Calculated properties

[HSE06 on HSE06+D3(BJ) geometries] monolayer MoS2 capped with amorphous Al2O3, O atom (bonded to 4 Al at 1.87 to 2.25 Å; 3.1 Å into the amorphous Al2O3 from the interface) in a stack (remark: one small model of the interface): intrinsic-atomic-orbital (IAO) charge of O (ground state) = -0.88 e